First-principles data

Formula, System, Functional, Remark, Shortest pseudocubic lattice parameter [angstrom], Intermediate pseudocubic lattice constant [angstrom], Largest of the three pseudocubic cell lengths [angstrom]
polar orthorhombic (Pca21) ZrO2 with Ga on 6.25% of the cation sites and compensating vacancies on 1.56% of the O sites, "clamped to the polar phase's (001) plane at -1% biaxial strain, in its own lowest orientation, one quasi-random Zr30Ga2O63 cell", r2SCAN, not checked against measurements, 5.011, 5.121, 5.228